Compound  Space group  Case  Theory  Result
Hf2VPt  P4/mmm, #123  -  PBEsol+DMFT  maximum PM-phase persistent d-shell moment 1.006 μB; highest instantaneous on-site magnetic moment of the d electrons 2.103 μB; ratio of the quasiparticle effective mass to the band mass 1.724
MgHfPt4Ga2  Amm2, #38  -  r2SCAN  computed E_g 0.00 eV
SbRuO3  Pm-3m  -  PBEsol+DMFT  maximum PM-phase persistent d-shell moment 0.511 μB; highest instantaneous on-site magnetic moment of the d electrons 1.391 μB; ratio of the quasiparticle effective mass to the band mass 1.633
In2Ga4Te3S3  Cm  +2.25% shear strain between [010] and [001]  HSE06+D3(BJ)  computed E_g 1.87 eV